[r2SCAN-D4//ωB97X-D3(BJ)] CHI⁺ formation from gas-phase CHClI (e⁻ + CHClI → CHI⁺ + Cl + 2e⁻) (remark: not checked against measurements): thermodynamic threshold energy at 0 K = 12.39 eV
[hybrid DFT (HSE06)] zinc-blende SiGe [F-43m], interstitial H, an ordered alloy, in its lowest form at each charge (remark: not checked against measurements): ε(+1/-1) − E_VBM at ΔV/V = -1.5% (hydrostatic) = 0.461 eV, ε(+1/-1) − E_VBM at ΔV/V = +1.5% (hydrostatic) = 0.536 eV, charge transition level ε(+1/-1) relative to the VBM at -2% biaxial strain in the (001) plane, most favorable defect orientation = 0.334 eV, charge transition level ε(+1/-1) relative to the VBM at +2% biaxial strain in the (001) plane, most favorable defect orientation = 0.386 eV, (+1/-1) charge transition level above the VBM at -1% strain under uniaxial stress along [110], most favorable defect orientation = 0.417 eV, (+1/-1) charge transition level above the VBM at +1% strain under uniaxial stress along [110], most favorable defect orientation = 0.478 eV
[optB88-vdW//rev-vdW-DF2] the reaction WO2Cl2* + SiH3* → WO2Cl* + SiH3Cl* on W(110) (remark: the same calculation in rev-vdW-DF2 missed its lab check; a pose with a barely broken bond is lower): transition-state energy relative to the separately adsorbed reactants = 1.12 eV
[r2SCAN+rVV10] unsupported (100) thin film of I41/amd anatase TiO2 with a thickness of 8 metal-atom layers, (2×1) surface cell of 72 Å², 4 HCl adsorbed per side (remark: the same calculation in HSE06 missed its lab check; sensitive to the arrangement of H; the k-mesh can miss a band edge): ionization energy from the bulk VBM averaged over both surfaces = 8.46 eV
[hybrid DFT (HSE06)] monoclinic HfO2 [P21/c], B_i, charge +2, spin 1/2, about C1 symmetry, nucleus: O with 4 Hf at 2.08 to 2.27 Å, 2.43 Å from the atom with the most spin (remark: this charge is never the stable one): ¹⁷O HFC principal value Aii (lowest in magnitude) = -27.8 MHz, intermediate-magnitude principal value of the ¹⁷O hyperfine tensor = -27.8 MHz, ¹⁷O A-tensor eigenvalue of largest magnitude = -50.2 MHz, A_iso^core(¹⁷O) = 5.30 MHz
[r2SCAN+rVV10] amorphous SiO2 with 4.1 OH per nm², etch step (*O)3Si(OH) + HF(g) + HF(g) → (*O)2SiF(OH) + *OH + HF(g) (HF breaking the Si-O back bond, with a second HF as the proton's relay), at a site where one Si atom starts bonded to O at 1.59, O at 1.61, O at 1.64, O at 1.65 Å, 1.45 nm² cell (remark: not checked against measurements; a better way to the gas may need less; one patch of a glass that a learned potential made; one site of one small amorphous model; the surface is metastable, as it has a lower form): energy change on desorption of the gaseous product = 0.35 eV
[r2SCAN+rVV10] La-doped polar orthorhombic ZrO2 (Pca2₁) with La on 12.5% of cation sites, compensating vacancies on 3.12% of O sites, and the dopants filling adjacent cation planes normal to b in turn, fully relaxed Zr28La4O62 supercell: ⟨Z*⟩ of La = 4.29 e, ⟨Z*⟩ of Zr = 5.32 e, ⟨Z*⟩ of O = -2.68 e
[DFT (r2SCAN)] amorphous indium gallium zinc oxide with an atomic ratio of In:Ga:Zn = 1:3:2, 12 O atoms (those within 4 Å of the defect) at an O vacancy holding one H (charge +1; as H on metal; the missing O was bonded to 1 In, 1 Ga and 2 Zn; nearest metals Ga at 1.7 Å, Zn at 2.1 Å, Zn at 2.3 Å, In at 2.8 Å and Ga at 3.5 Å) (remark: not checked against measurements; a learned potential made the glass; without the cell's charged background, about 0.2 eV higher per unit of positive charge): average defect-induced change in the initial-state O 1s binding energy of the same atoms = 0.19 eV
[PBE0-D3(BJ)] gaseous CH2NCCH: shortest carbon-hydrogen distance = 1.060 Å, longest carbon-hydrogen bond length = 1.09 Å, C-C distance = 1.20 Å, shortest carbon-nitrogen distance = 1.270 Å, longest carbon-nitrogen bond length = 1.33 Å
[DFT (r2SCAN)] additional aluminum atom in the amorphous In2O3 matrix, q = +3 e, averaged over the simulation cells (remark: not checked against measurements; a learned potential made the glass): migration energy barrier to a distance of 10 Å, referenced to the lowest site = 3.17 eV
[r2SCAN+rVV10//rev-vdW-DF2] CH3CH2CH2CH3* → CH3CH2CH2CH2* + H* on the Si-terminated C54-TiSi2(111) surface (remark: not checked against measurements): reaction energy E_rxn, non-interacting separate adsorbates = 0.08 eV
[r2SCAN + defect scattering theory] AlNi [Pm-3m], In_Ni (remark: not checked against measurements; may not be converged with the cell's size): specific residual resistivity (dilute limit) = 2.09 μΩ cm per at.%
[B2GP-PLYP-D3(BJ)//ωB97X-D3(BJ)] gas-phase dissociative ionization e⁻ + ZnCl(hfac) → Zn(hfac)⁺ + Cl + 2 e⁻, hfac: hexafluoroacetylacetonato (remark: not checked against measurements): thermodynamic threshold energy at 0 K = 12.23 eV
[r2SCAN+rVV10] Si2N2O (amorphous), reaction Si-O + HCl → Si-Cl + H-O of one molecule with one Si-O bond, representative scissile bond of 1.6 Å, attacked Si center bearing 3 O and 1 N, departing O 2-fold coordinated by Si with a bond angle of 145° (remark: barely checked against measurements; a learned potential made the glass; other bonds change too; probably about 0.2 eV too low, to judge by coupled cluster on molecules; the attacked bond doesn't fully break): energy of the transition state with respect to the separated reactants (free molecule and glass) = 3.22 eV, activation energy Ea from the lowest-energy pre-reaction state at the bond = 1.23 eV
[ωB97X-D3(BJ)] gaseous SiH2Et, name: ethyldihydridosilicon: Hirshfeld charge on Si = 0.22 e, charge from Hirshfeld population analysis on each terminal H bound to the central Si = -0.07 e, ethyl ligand charge (Hirshfeld) = -0.07 e, integrated spin density on the Si atom (Hirshfeld partitioning) = 0.81, integrated spin density per monoatomic H ligand of the central Si (Hirshfeld partitioning) = 0.04, ethyl ligand spin population from Hirshfeld analysis = 0.10
[r2SCAN-D4//ωB97X-D3(BJ)] gas-phase dissociation Co(CO)(NO)(CNMe) → Co(CO)(NO) + CNMe, CNMe: methyl isocyanide (remark: not checked against measurements): bond dissociation energy (BDE) at 0 K = 1.98 eV
[RPBE//rev-vdW-DF2] reaction Ir(C2H4)2(acac)* + O* → Ir(C2H4)2* + CH3C(O)2CHC(CH3)O* on Ir(111), acac: acetylacetonate (remark: this method puts whole depositions too far uphill): reaction energy E_rxn, non-interacting separate adsorbates = -0.69 eV
[CCSD(T) with measured sublimation enthalpies] reaction 1/2 [RhCl(PF3)2]2(g) + 1/10 Si2H6(g) → Rh(s) + 2 PF3(g) + 1/5 SiCl2(g) + 3/5 HCl(g): ΔH(298 K) of reaction = 0.91 eV
[ωB97M-V/SMD//B3LYP-D4] the aqueous cleavage of the Si-Cl bond of SiH2(SiH3)-Cl (a cluster model of silicon after a halogen's etch) by acid hydrolysis with H3O⁺, 3 further explicit waters, etchant at 1 mol/L, associative path (remark: this method missed its lab check; no saddle was found, so a constrained structure stands in for it; probably too high, as the hydronium must stay beside the bond): G_rel of the 1st TS (forming Si–O bond, 25 °C, zero at separated reactants) = 53.6 kJ/mol
[r2SCAN molecular dynamics] (100)-oriented TiN with 2.8 × 10¹⁴ fluorine atoms/cm² added to its bare surface, recoil ejection of F from the surface, outermost F coordinated to 1 Ti of the surface, kicked straight out along the normal, lateral cell area 0.71 nm², 0 K (remark: not checked against measurements): estimated outward translational energy of the desorbed F atom after a recoil of 8.851 eV = 2.62 eV
[hybrid DFT (HSE06)] interstitial F in amorphous In-Ga-Zn oxide (In:Ga:Zn = 1:1:2), Fermi level at the conduction band minimum, against ½F2 (remark: a learned potential made the glass; not checked against measurements): site-to-site standard deviation of the formation energy in charge state -1 = 0.34 eV
[B3LYP-D4/C-PCM] the aqueous cleavage of the Si-N bond of Si(NH2)2F-NHSiH3 (a cluster model of silicon nitride) by H3PO4, 3 further explicit waters, etchant at 1 mol/L, associative path (remark: this method missed its lab check; probably overstates the barrier, as another protonated group would leave first; ωB97M-V's Si-N barriers are far below those from measured etch rates): free energy rise between the two structures that determine the ωB97M-V barrier (25 °C) = 25.0 kJ/mol
[r2SCAN-D4/SMD//B3LYP-D4] Si–N bond cleavage by OH⁻ at Si(NH2)2-NH in the Si(NH2)2NH(SiH2NH)2 ring (silicon nitride cluster model) in aqueous solution, 1 M etchant, 3 more waters treated explicitly, associative channel (remark: this method missed its lab check; ωB97M-V's Si-N barriers are far below those from measured etch rates): activation free energy at 25 °C (largest rise from the reactants or any earlier minimum) = 57.7 kJ/mol, common logarithm of the transition-state theory (TST) rate per bond per second in 1 molar etchant at 25 °C = 2.7
[ωB97M-V/SMD//B3LYP-D4] second transition state in the aqueous cleavage of the Si-Si bond of Si(OH)-Si across the dimer of a nine-atom cage cut from Si(100) and capped with H (a cluster model of silicon) by water, 3 further explicit waters, in pure water, direct path with no adduct; at this point: 2 H transfers: IAO charge on the central Si atom = 1.08 e, IAO charge on the leaving Si = -0.21 e